Calculations on a Zn atom (bonded to 4 O at 1.97 to 2.10 Å) in low-density a-InGaZnO₄ (ρ = 5.53 g/cm³) (quenched sample no. 8, free of defects) with HSE06 on r2SCAN geometries (remark: such values missed their lab check; a learned potential made the glass) yield a ⁶⁷Zn quadrupole coupling C_Q (eQV_zz/h) of 19.0 MHz.